Compound  Case  Method  Remark  Result
monoclinic hafnia  Y_Hf–Zr_Hf, charge 0, spin 1/2, about C1 symmetry, nucleus: O with 1 Zr at 1.99 Å, 1 Hf at 2.10 Å and 1 Y at 2.16 Å, 2.9 Å from the atom with the most spin  DD-PBE0 on HSE06 geometries  -  ¹⁷O Fermi contact term -4.64 MHz; axial component of the ¹⁷O hyperfine tensor, (A∥ − A_iso)/2 -4.49 MHz; quadrupolar coupling constant χ of oxygen-17 -0.92 MHz; Voronoi spin population of the atom 0.025 electrons
alpha-aluminum oxide  Mo_i center, charge +1, spin 1/2, about Ci symmetry, nucleus: O with 4 Al at 1.87 to 2.17 Å and 1 Mo at 2.12 Å, 2.12 Å from the atom with the most spin, mean of 2 alike  r2SCAN on HSE06 geometries  in a test radical the isotropic part was over 25% off the all-electron value  ¹⁷O Fermi contact term -4.68 MHz; axial component of the ¹⁷O hyperfine tensor, (A∥ − A_iso)/2 -5.54 MHz